[r²SCAN+rVV10] monoclinic (P21/c) Hf0.5Zr0.5O2 with Dy on 12.5% of the cation sites and compensating vacancies on 3.12% of the O sites, stress-free, one quasi-random Hf14Zr14Dy4O62 cell: mean Born effective charge of Dy = 3.95 e, mean Born effective charge of Hf = 5.12 e, mean Born effective charge of Zr = 5.19 e, mean Born effective charge of O = -2.58 e